Compound  Symmetry  Case  Theory  Result
MgCd2Cl6  C2/m  lattice fixed to that of MgZn2Cl6  GW (G₀W₀@PBE)  calculated lowest direct band-gap energy E_dir 6.051 eV
CdZn4O5  Immm  -  PBEsol  calculated lowest direct band-gap energy E_dir 0.364 eV
Na2Mg2AsP  P-4m2  on the lattice of Na2Cd2AsP  HSE06  calculated lowest direct band-gap energy E_dir 1.859 eV; hole effective mass (harmonic mean over directions) 0.330 m_e
AsOFCl2  P2_1/c  -  r2SCAN+D3(BJ)  calculated lowest direct band-gap energy E_dir 3.701 eV
Sn2HfBr8  C2/m  -  sX-LDA  calculated lowest direct band-gap energy E_dir 2.750 eV
GeS2  P4_2/nmc  uniaxial [001] strain of +2%  rVV10  calculated lowest direct band-gap energy E_dir 0.969 eV
Al3B2Sb5  I-4m2  -1.5% (001) biaxial strain  r2SCAN  calculated lowest direct band-gap energy E_dir 0.446 eV
Cs4Te3Se  Pm  -  revTPSS  calculated lowest direct band-gap energy E_dir 1.289 eV